Calculated properties

## Sc2SbTe (P4/mmm), (110) surface, 5.8 Å film
DFT (LDA) results
remark: doubtful: it includes the strain energy of another functional's geometry
surface energy: 0.62 J/m2

## Ni5Cu (P-6m2), (11-20) surface, 6.1 Å film
hybrid DFT (HSE06) results
remark: doubtful: it includes the strain energy of another functional's geometry
surface energy: 1.66 J/m2

## SrMgZnGa2 (#119), (100) face, thickness t = 6.5 Å
vdW-DF3-opt1 results
remark: doubtful: it includes the strain energy of another functional's geometry
surface energy: 1.04 J/m2

## UMoC2 (Pnma), (001) surface, 16.5 Å film
r2SCAN+SOC results
remark: doubtful: it includes the strain energy of another functional's geometry
surface energy: 3.09 J/m2

## HfRh2Al5 (#139), (100) face, thickness t = 8.1 Å
DFT-PBEsol results
surface energy: 2.05 J/m2

## Hf2AlB6 (P6/mmm), (10-10) surface, 9.2 Å film
optB88-vdW results
remark: doubtful: it includes the strain energy of another functional's geometry
surface energy: 3.37 J/m2

## Pt3AuSb8 (#148), (0001) face, thickness t = 7.5 Å
DFT (r2SCAN) results
surface energy: 1.18 J/m2

## TaNb2W8 (#12), (001) face, thickness t = 6.9 Å
N12 results
remark: doubtful: it includes the strain energy of another functional's geometry
surface energy: 3.76 J/m2